First-principles data

Within transition-state theory on rev-vdW-DF2//r²SCAN+rVV10, the reaction O-[C3H9Si]* + Hf(NEtMe)4 → O-Hf(NEtMe)3* + [C3H9Si]NEtMe (Hf(NEtMe)4 = tetrakis(ethylmethylamido)hafnium) at a full inhibitor layer of (dimethylamino)trimethylsilane (bound by SiMe3(NMe2) + H* → SiC3H9* + C2H7N; 2.8 per nm²) on a-SiO2 slab with 4.1 surface OH per nm² (in-plane cell area 1.45 nm², pressure of the gas 10 Pa) (remark: not checked against measurements; a higher saddle may lie on the way; from a constrained structure, not a true saddle; one patch of a glass that a learned potential made; the slab has a lower form; with estimated vibrations) is found to have a lg(k/s⁻¹) for the reaction starting from the adsorbed state, 250 °C of -18.0.

Within transition-state theory on rev-vdW-DF2//r²SCAN+rVV10, the reaction O-[C3H9Si]* + MoO2Cl2 → O-MoO2Cl* + [C3H9Si]Cl at a full inhibitor layer of hexamethyldisilazane (bound by SiMe3(NHSiMe3) + H* → SiC3H9* + SiC3H11N; 2.7 per nm²), less one molecule per cell, on a-Al2O3 slab with 7.2 surface OH per nm² (in-plane cell area 1.11 nm², pressure of the gas 10 Pa) (remark: not checked against measurements; one patch of a glass that a learned potential made; the slab has a lower form; with estimated vibrations) is found to have a lg(k/s⁻¹) for the reaction starting from the adsorbed state, 400 °C of 2.0.

The reaction N-H* + HfCl4 → N-HfCl3* + HCl on β-Si3N4(0001) with 6.0 × 10¹⁴ cm⁻² OH and 6.0 × 10¹⁴ cm⁻² NH (in-plane cell area 1.50 nm², pressure of the gas 10 Pa) was studied in transition-state theory on ωB97M-V//r²SCAN+rVV10 (remark: r2SCAN+rVV10 missed its lab check on sticking probabilities; a higher saddle may lie on the way; a lower path may exist; includes a surface proton's move; other bonds change too; the slab has a lower form; with estimated vibrations), where its lg(k/s⁻¹) for the reaction starting from the adsorbed state, 250 °C equals -12.4.

Within transition-state theory on rev-vdW-DF2//r²SCAN+rVV10, the reaction O-[C5H13O2Si]* + MoO2Cl2 → O-MoOCl2(O[C5H13O2Si])* at a full inhibitor layer of trimethoxy(propyl)silane (bound by Si(nPr)(OMe)3 + H* → SiC5H13O2* + CH4O; 2.5 per nm²) on amorphous HfO2 with 6.7 OH per nm² (1.19 nm² cell, gas at 10 Pa) (remark: not checked against measurements; an unconfirmed saddle; one patch of a glass that a learned potential made; with estimated vibrations) is found to have a lg(k/s⁻¹) for the reaction starting from the adsorbed state, 400 °C of 3.1.